Simulation summary

Crystal & Symmetry & Theory & λ$_{dip}$ (reflectance) [nm] & Reflectance R(λ$_{dip}$) [%] \\
\hline
Sc$_6$CuSe$_2$ & P-62m & r2SCAN & 460 & 37 \\